First-principles data

| crystal | case | method | remark | harmonic wavenumber [1/cm] |
|---|---|---|---|---|
| alpha-quartz silicon(IV) oxide | N_{O}–C_{O} center, charge 0, C1 symmetry, local vibrational mode: the 2nd highest of 2, shared by the defect's C and N, in a phonon gap | RPBE at r²SCAN's lattice | its lab check passed, but had no case like this | 924 |
| otherwise hydrogen-saturated 2×1 silicon (001) surface | band of the symmetric B-H stretch of BH2 bonded to Ge and Si (one mode per cell) at the reacting site after the step BH3(g) → BH2* + H* (at the two atoms of one dimer (bare Si and bare Ge)), in-plane cell area of 2.4 nm² | rev-vdW-DF2 | the product may have lower forms | 2419 |